ordered Na0.5Li0.5HS in C2, S-site I (IS), 1/8 substitution; r2SCAN (remark: doubtful); ΔE_sub: 2.2 eV
MgTiFe4 in F-43m, neutral Ti vacancy, 24-atom cell; r2SCAN (remark: doubtful); average DOS within approximately ±0.4 eV of the Fermi level: 0.697 states/eV per atom; degree of spin polarisation around EF: -47.81 %; total magnetic moment per cell: 34.2 μB; maximum site-projected spin moment: 2.639 μB
Si, substitutional Cd (CdSi), 1/54 substitution; LDA (remark: doubtful); total magnetic moment per cell: 0.000 μB
Sc5ZrAu4 in P4/mmm; PET-OMat-S (machine-learned potential); enthalpy of formation: -0.7 eV per atom
AuAg7 in Fm-3m; PBEsol; average DOS within approximately ±0.4 eV of the Fermi level: 0.269 states/eV per atom
Mn2GeBr6 in C2/m; rVV10; VRH shear modulus G: 10.33 GPa; Hill-averaged Young's modulus: 26.89 GPa; maximum site-projected spin moment: 4.516 μB; Hill-averaged Poisson ratio: 0.302
MgLaPt4Al2 in R-3m; PBEsol; bulk modulus B0: 133 GPa
MgO4SnZn in Imma, neutral antisite Zn on the Mg sublattice (ZnMg), 28-atom cell, μi = μi(pure element); r2SCAN; defect formation enthalpy ΔHf: 2.6 eV
CrMo2N4Ru in P-3m1; MACE-MPA-0 (machine-learned potential); mean atomic volume: 10 Å³ per atom
HfTiN in P3m1, neutral Ti interstitial, 27-atom cell, from the pure elements; HSE06 (remark: doubtful: it includes the strain energy of another functional's geometry); defect formation enthalpy ΔHf: 3.9 eV
Mo3Ti4 in Cm; PBEsol; enthalpy of formation: -0.1 eV per atom
Sn3SeTe2 in P-3m1, (11-20) surface, 4.4 Å film; r2SCAN; ionization energy: 4.9 eV
ordered Sr0.75Ca0.25PdAg in Pmm2; PBEsol; average DOS within approximately ±0.4 eV of the Fermi level: 0.333 states/eV per atom; VRH shear modulus G: 32.11 GPa; Hill-averaged Young's modulus: 84.82 GPa; highest zone-center phonon frequency of the computed cell: 213.1 1/cm; energy relative to the composition-weighted average of CaPdAg and SrPdAg in their Imma forms: 1.613 meV/atom; Hill-averaged Poisson ratio: 0.321
CGaMo2 MAX phase, Mo-site Co (CoMo), 1/16 substitution; LDA; average DOS within approximately ±0.4 eV of the Fermi level: 0.598 states/eV per atom
Ag2Au3Sr in P6/mmm; r2SCAN; a-axis length: 5.645 angstrom; c lattice constant: 4.629 angstrom
Ca3Cu2 in P4/mbm, Pt substituting for Cu, 1 in 12; r2SCAN+SOC; average DOS within approximately ±0.4 eV of the Fermi level: 0.628 states/eV per atom